At the DFT-HSE06 level, the (11-20) CsBiSTe surface in R3m, No. 160 (10.9 Å thick) shows a computed minimum vertical band gap of 1.977 eV.

At the DFT-r2SCAN level, the (010) MoCoNi<sub>2</sub>Si<sub>5</sub> surface in Imm2, No. 44 (5.7 Å thick) shows a nearest-neighbor distance averaged over all atoms of 2.305 Å, a film thickness (nucleus to nucleus) of 3.953 Å and a shortest interatomic distance of 2.252 Å.

At the PBEsol+D3(BJ) level, ZnCd<sub>4</sub>Se<sub>2</sub>Te<sub>3</sub> in Cm, No. 8 shows a computed electronic band gap of 0.28 eV.

According to DFT-PBEsol, the (010) Sc<sub>4</sub>CP<sub>2</sub> surface in Pbam, No. 55 (15.5 Å thick) has a surface energy of 1.78 J m⁻².

According to WC, boron at the nitrogen position (next to 3 Ta and 3 V) in Ta<sub>2</sub>NbVN<sub>4</sub> in P-6m2, No. 187 (substitution level 1/16) (remark: doubtful) has a total magnetization of the cell of 0.212 μB and a maximum atom-resolved spin moment of 0.059 μB.

According to DFT (LDA), mercury at the aluminum position (site 1 of 2) in Ga<sub>3</sub>Al<sub>2</sub>BAs<sub>6</sub> in P1, No. 1 (substitution level 1/4) (remark: doubtful: it includes the strain energy of another functional's geometry) has a substitutional energy of 1.78 eV.

At the DFT (LDA) level, Cd<sub>4</sub>ZnSTeSe<sub>3</sub> in C2, No. 5 (remark: doubtful: it includes the strain energy of another functional's geometry) shows a heat of formation of -0.49 eV per atom.

According to PBEsol+DMFT, a film with its surfaces parallel to the (110) planes of MgCo<sub>3</sub>Al<sub>2</sub> (approximately 8 Å thick, with Ga on the outermost Al sites) has a long-time d-shell moment in the paramagnet (maximum over sites) of 0.692 μB, a maximum short-time (τ = 0) d-shell moment of 1.456 μB and a quasiparticle mass enhancement of 1.958.

At the DFT-r2SCAN level, the (110) Ru<sub>4</sub>Ir<sub>4</sub>Ni surface in I4/mmm, No. 139 (11.3 Å thick) shows a WF of 5.31 eV.

According to PET-OMat-S (machine-learned potential), Mn<sub>2</sub>Fe<sub>5</sub>Co in R3m, No. 160 (remark: without LO-TO splitting) has a top zone-centre optical mode of 263 cm-1.

According to DFT-r2SCAN, ZrNi<sub>2</sub>Si<sub>2</sub> in I4/mmm, No. 139 has a N(E) within ~0.4 eV of E<sub>F</sub> of 0.577 states/eV per atom.

At the DFT-HSE06 level, the (100) Fe<sub>2</sub>NiGa surface in I4/mmm, No. 139 (6.9 Å thick) shows a N(E) within ~0.2 eV of E<sub>F</sub> of 0.305 states/eV per atom, a degree of spin polarisation around E<sub>F</sub> of -19.51 % and a maximum atom-resolved spin moment of 3.211 μB.